Calculated properties

When the (110) YZn<sub>4</sub>Ga<sub>2</sub> surface (Cmmm) (11.6-Å-thick slab) is calculated with r²SCAN, the surface energy σ is 1.21 J/m².
We ran PET-OMat-S (machine-learned potential) on the (10-10) HfCoAl surface (P-62m) (5.9-Å-thick slab) and found that its surface energy σ is 2.03 J/m².
We ran PBEsol on the (010) NaSO<sub>2</sub>Br surface (P2<sub>1</sub>/m) (11.0-Å-thick slab) and found that its average nearest-neighbor distance ⟨d<sub>NN</sub>⟩ is 1.896 Å, its vertical distance between the film's topmost and bottommost nuclei is 9.881 Å and its shortest interatomic distance is 1.469 Å.
When a substitutional Cr impurity (CrB) (7-fold site) in alpha-boron (1 of 48 replaced) is calculated with PBEsol+SOC, the net spin magnetic moment per cell is 3 μ_B, the maximum site-projected spin moment is 2.412 μ_B and the max. abs. orbital moment on a single atom is 0.020 μ_B.
We ran PBEsol on the (100) face of CsAsF<sub>4</sub> (cesium tetrafluoroarsenate(III)) (C2) (7.6-Å-thick slab) and found that its ionization potential (IP) is 6.90 eV.
We ran HSE06+D3 on Ba<sub>3</sub>PbO<sub>4</sub> (Amm2) and found that its crystal density is 7.004 g/cm³, its average nearest-neighbor distance ⟨d<sub>NN</sub>⟩ is 2.499 Å, its a-axis length is 5.338 Å, its unit cell dimension b is 7.857 Å, its length of lattice vector c is 7.723 Å and its mean Pb–neighbor distance (4 nearest neighbors) is 2.433 Å.
When Ca<sub>5</sub>Zn<sub>4</sub>Ga (P4/mmm) is calculated with PBEsol, the mean atomic volume is 23.6 Å^3/atom.
We ran r²SCAN on an Ag substitutional on Mo (AgMo) (site 1 of 2) in delta-molybdenum mononitride (P6<sub>3</sub>mc) (1 of 16 replaced) and found that its a-axis length is 5.781 Å, its length of lattice vector c is 5.644 Å, its average distance from the dopant site to its 6 nearest neighbors is 2.320 Å and its lattice volume change on a per-atom basis is 1.629 %.